Simulation summary

Q: What does transition-state theory on RPBE//r2SCAN+rVV10 give for the etch step CH3Cl(g) → CH3 (on 1 Al) + Cl (on 1 Al) (CH3Cl breaking its C-Cl bond) on bare Al(111) (1.10 nm² cell) (remark: not checked against measurements)?
A: The log10(rate/s⁻¹) per free site, from the gas at 1 Torr and 25 °C is -9.3, the log10(rate/s⁻¹) per free site, from the gas at 1 Torr and 250 °C is -3.6 and the log10(rate/s⁻¹) per free site, from the gas at 1 Torr and 600 °C is -0.3.

Q: What does r2SCAN ΔSCF on r2SCAN+rVV10 geometries give for a C atom (bonded to 2 O, and to O and Zr of the surface) of intact adsorbed CO2 on hydroxylated m-ZrO2(-111) at a bridging OH coverage of 4.5 nm⁻² (adsorbed at a surface density of 0.75 × 10¹⁴ per cm²) (remark: its lab check passed, but had no case like this; a bond of the surface opens; less sure, as electrons probably drifted into a level that the hole pulls down)?
A: The C 1s binding energy (referenced to the vacuum level of the adsorbate-free surface, calibrated to one measured line) is 294.39 eV.

Task: estimate the G0W0@ωB97X-D3(BJ)//ωB97X-D3(BJ) result for gaseous SnCl3 (name: tin trichloride) (remark: not checked against measurements).
Answer: electron binding energy of occupied level 7, numbered downward from the highest with degenerate levels taken together 14.0 eV, electron binding energy of occupied level 8, numbered downward from the highest with degenerate levels taken together 16.6 eV, electron binding energy of occupied level 9, numbered downward from the highest with degenerate levels taken together 17.1 eV, electron binding energy of occupied level 10, numbered downward from the highest with degenerate levels taken together 25.0 eV and electron binding energy of occupied level 11, numbered downward from the highest with degenerate levels taken together 25.6 eV

Q: What does PBEsol ΔSCF on r2SCAN+rVV10 geometries give for a Fe atom (in FeHS; bonded to S, and to 2 O of the surface) of the adsorbed product of the step O-Fe(C5H5)* + H2S → O-Fe(SH)* + CpH (earlier: FeCp2 binds at O-H and loses Cp as CpH) on hydroxylated α-cristobalite SiO2(101) (single silanols, 4.9 OH/nm²) (adsorbed at a surface density of 0.61 × 10¹⁴ per cm²) (remark: its lab check passed, but had no case like this; its calibration, in a metal, may not carry over; the product may have lower forms; less sure, as electrons probably drifted into a level that the hole pulls down; about the mean of a spin-split line; functionals disagree widely; less sure for a transition metal in a compound)?
A: The Fe 2p3/2 binding energy (referenced to the vacuum level of the adsorbate-free surface, calibrated to one measured line) is 715.27 eV.

Q: What does DD-r2SCAN give for cadmium on a lattice site in diamond-cubic Ge (Fd-3m) (minimum-energy configuration at every charge state)?
A: The lowest principal value of the force dipole tensor at defect charge q = -1, Fermi level at the top of the valence band (positive when it dilates the crystal) is 0.1 eV, the second-largest principal value of the elastic dipole tensor P_ij at q = -1 with the Fermi level at the valence band edge (positive sign for expansion) is 7.6 eV and the elastic dipole tensor, max. principal value (q = -1, E_F at VBM, > 0 for expansion) is 7.6 eV.

Q: What does r2SCAN+rVV10 with HSE06 band edges give for a substitutional boron impurity at the selenium site in orthorhombic Sb2Se3 (4c site, 5 Sb neighbors, mean distance 3.00 Å, chemical potentials giving the lowest formation energy: Δμ(B) = -0.08 eV, Δμ(Se) = -0.48 eV (elemental references)) (remark: not checked against measurements)?
A: The defect formation energy of the +4 charge state for E_F at the valence band edge is -0.56 eV, the defect formation energy of the +3 charge state for E_F at the valence band edge is -0.49 eV, the defect formation energy of the +1 charge state for E_F at the valence band edge is 1.38 eV, the defect formation energy of the 0 charge state for E_F at the valence band edge is 2.66 eV, the defect formation energy of the -2 charge state for E_F at the valence band edge is 4.70 eV and the defect formation energy of the -3 charge state for E_F at the valence band edge is 5.45 eV.

Q: What does r2SCAN+rVV10 give for a 6-atom Re cluster on Si(111), with one CH3 on each top Si atom (lowest heaped or upright form)?
A: The r_min(Re-Re) within the cluster is 2.41 Å, the nearest-neighbour distance to surface H is 2.11 Å, the cluster net charge from Bader analysis is 0.22 e, the net spin magnetization of the cluster by Hirshfeld partitioning is 1.8 μ_B and the adhesion energy of the cluster to the support, without cluster relaxation energy (positive = attractive) is 1.88 eV.

Q: What does HSE06 give for a substitutional carbon impurity at the oxygen site next to a substitutional silicon impurity at the hafnium site in m-HfO2 (at the O site with 4 Hf neighbors (average distance 2.20 Å), spin moment 1 μB in the +1 charge state and 0 μB in the 0 charge state) (remark: it has rearranged away from the named sites; one charge is never the lowest (negative U); the host also self-traps holes; such barriers missed their lab check, and real ones can be far lower)?
A: The classical hole trapping barrier from configuration-coordinate potential energy curves, defect charge 0 before capture is 1.16 eV and the Marcus barrier height for hole trapping at the defect with charge 0 is 1.19 eV.

Task: estimate the optB88-vdW//rev-vdW-DF2 result for the reaction Mo((CH3)3CN)2(N(CH3)2)2* → Mo((CH3)3CN)(N(CH3)2)2* + (CH3)3CN* on Mo(110) precovered with 2.3 (CH3)3CN per nm² (surface cell area 1.75 nm²) (remark: the same calculation in rev-vdW-DF2 missed its lab check on clean surfaces' barriers).
Answer: activation energy from the adsorbed reactant 1.02 eV

Q: What does PBE0-D3(BJ) on r2SCAN+rVV10 geometries give for the reaction Ta-N + HCl → Ta-Cl + H-N of one molecule with one Ta-N bond in glassy Ta3N5 (one bond chosen for a low-lying TS, d(Ta–N) = 1.92 Å, ∠Ta–N–Ta = 104° and 141° from this bond, 5 N on the attacked Ta, 3 Ta on the leaving N) (remark: the same calculation in r2SCAN+rVV10 missed its lab check on reaction energies; a learned potential made the glass; other bonds change too; the search is unsure in glasses with a metal; the molecule falls apart with no barrier; the attacked bond doesn't fully break)?
A: The reaction energy relative to the gas-phase molecule and the pristine glass (negative = exothermic) is -0.11 eV.

Task: estimate the DD-PBE0 on HSE06 geometries result for Mo on Si's site in 4H-SiC (P63mc) (4H polytype, charge -1, spin 3/2, on the quasi-cubic site of Si, about Cs symmetry, nucleus: Si with 4 C at 1.85 to 1.92 Å, 3.12 Å from the atom with the most spin).
Answer: Voronoi spin population of the atom 0.055 electrons

Q: What does r2SCAN give for an O atom (bonded to 4 In; 3.93 Å from the defect) at interstitial H (charge +1; as a hydroxyl; nearest metals In at 2.5 Å, In at 2.6 Å, In at 2.7 Å, In at 2.8 Å and In at 2.9 Å) in non-crystalline In2O3 (remark: not checked against measurements; a learned potential made the glass; without the cell's charged background, about 0.2 eV higher per unit of positive charge; with the core hole its sign may differ)?
A: The O 1s XPS binding energy shift (initial-state approximation) referenced to the mean of all O sites in the defect-free film is 0.29 eV and the ΔE_B(O 1s, initial state) with respect to the same site in the defect-free cell is 0.13 eV.

Q: What does HSE06 give for W on Si's site near the interface of SiO2 on Si(001) (model 3) (distance to interface 2 = 1.4 Å, in a-SiO2, O coordination number 4) (remark: one site in one model)?
A: The net spin polarization N↑ − N↓ in charge state +2 is 0.00 μ_B, the length of the shortest bond formed by the W atom, with O, charge state +2 is 1.759 Å, the IAO charge on the tungsten atom (q = +2) is 1.99 e and the max. Hirshfeld spin per atom (W, q = +2) is 0.32 μ_B.

Task: estimate the LAK on r2SCAN geometries result for an O atom (bonded to 2 In, 1 Ga and 1 Zn; to 1 In, 1 Ga and 2 Zn without the defect; 1.74 Å from the defect) at an O vacancy holding one H (charge +1; as H on metal; the missing O was bonded to 2 In and 2 Zn; nearest metals In at 1.9 Å, Zn at 2.0 Å, Zn at 2.4 Å, In at 2.6 Å and Ga at 3.5 Å) in amorphous In-Ga-Zn-O (In:Ga:Zn = 5:1:3) (remark: such values missed their lab check; a learned potential made the glass; the sign means little, as η is near 1).
Answer: NQCC C_Q for ¹⁷O 2.30 MHz

Task: estimate the optB86b-vdW on r2SCAN geometries result for Cr_i migration in Ta2N (tantalum nitride) (P-31m) (remark: not checked against measurements).
Answer: E_m in the (001) plane 0.80 eV, 3D migration barrier 0.94 eV, formation energy of the highest transition state for Cr migration, referenced to bulk Cr 6.86 eV, ΔE (true interstitial − most stable form, on a host atom's site) 0.07 eV and E_m for the direct interstitial mechanism, solute never residing on a host site 0.73 eV

Q: What does optB86b-vdW on r2SCAN geometries give for calcium diffusion via vacancies in ZrB2 (zirconium boride) (P6/mmm) (replacing zirconium, with a zirconium-site vacancy as its partner) (remark: the same calculation in r2SCAN missed its lab check; may not be converged with the cell's size)?
A: The activation energy for diffusion with a frozen-in vacancy concentration is 5.94 eV.

Task: estimate the DD-r2SCAN result for a substitutional strontium impurity at the hafnium site in HfZrO4 (hafnium zirconium oxide) (Pc) (total magnetic moment 1 μB for q = +1 and 0 μB for q = 0) (remark: the same atoms are lower as another defect; the host also self-traps holes; such values missed their lab check).
Answer: E_abs for hole photoemission to the valence band from q = +1 (vertical) 2.55 eV

Q: What does r2SCAN give for bcc W symmetric tilt Σ9 (114)/[1-10] GB with Cu solute (substitutional at the most compressed W site, one solute per 0.85 nm²) (remark: this method missed its lab check)?
A: The solute binding energy relative to a substitutional site in bulk W, negative if bound is -1.26 eV.

Q: What does r2SCAN give for an O atom (bonded to 4 Zn; 2.90 Å from the defect) at interstitial H (charge -1; as a hydroxyl; nearest metals Zn at 2.4 Å, Zn at 2.5 Å, Zn at 2.6 Å, Zn at 2.6 Å and Zn at 2.8 Å) in amorphous GaZnO_x (Ga/Zn = 1/5) (remark: not checked against measurements; a learned potential made the glass; it may ionize in a larger cell; metals trap two of the electrons, and in HSE06 such forms are almost never as stable as charge +1; includes a lasting rearrangement of the glass; without the cell's charged background, about 0.2 eV higher per unit of positive charge; with the core hole its sign may differ)?
A: The O 1s XPS binding energy shift (initial-state approximation) referenced to the mean of all O sites in the defect-free film is -0.07 eV and the ΔE_B(O 1s, initial state) with respect to the same site in the defect-free cell is 0.04 eV.

Q: What does r2SCAN give for a substitutional platinum impurity at the germanium site in alpha-quartz GeO2 (remark: this charge state isn't settled)?
A: The d_NN(Pt–O) at q = +2 is 1.87 Å, the displacement of Pt from the lattice site in charge state +2 is 1.12 Å, the d_NN(Pt–O) at q = +1 is 1.86 Å and the displacement of Pt from the lattice site in charge state +1 is 0.28 Å.

Task: estimate the TASK result for interstitial H atom in the vicinity of the a-Al2O3/a-Si3N4 interface (z = 3.8 Å into a-Si3N4 (z = 0 at interface 2), nearest bonded atoms 1 N at q = +1 and 1 Si at q = -1) (remark: one site in one model; its rebonding leaves an atom further out short of a bond; the H stays a proton, with its electrons on the stack's own atoms; not converged with the cell's size; its depth differs with its charge; the same calculation in HSE06 missed its lab check).
Answer: spacing of the (q/q−1) and (q+1/q) charge transition levels, U_eff = ε(q/q−1) − ε(q+1/q), at q = 0 -2.91 eV

Q: What does LDA give for a bilayer of GaSe-type GaInSe2 (Se-Ga-In-Se from the bottom) sliding from AbbA BccB to AbbA CaaC stacking (sites labeled bottom to top, uppercase for anions and lowercase for cations) (remark: not checked against measurements; the LDA lacks long-range dispersion)?
A: The interlayer binding energy (in AbbA BccB stacking) is 9.88 meV/Å².

Task: estimate the r2SCAN on r2SCAN+rVV10 geometries result for a slab model of the monoclinic Hf0.5Zr0.5O2 (001) surface (P21/c, free-standing, 6 cation layers) (planes alternating Hf and Zr, 2×1 in-plane supercell, unpassivated, 2 Sc substituting Hf plus 1 O vacancy per 53 Å² surface cell, dopants in the top cation layer at the lower-vacuum-level face of the undoped film) (remark: not checked against measurements).
Answer: energy of solution of Sc from cubic bixbyite Sc2O3, releasing monoclinic HfO2 -0.132 eV per Sc and vacuum-level step of the doped film minus that of the undoped film (each as the originally higher-level face minus the other) 0.23 eV

Q: What does RPBE give for diffusion of the Mo self-interstitial along the coincidence interface of tetragonal MoSi2(110) with N-terminated TiN(111) (coincidence-site match of 4:9 surface cells, θ = 0.1°, TiN strain 0.9%, 0.6%) (remark: the same calculation in r2SCAN missed its lab check; an idealized interface)?
A: The migration barrier E_m, [-111] direction is 2.86 eV, the migration barrier in the plane, perpendicular to [-111] is 2.86 eV, the lowest activation energy for migration along the boundary minus that in the bulk is 1.60 eV and the migration barrier in the easiest direction minus the bulk's, plus the segregation energy is -5.74 eV.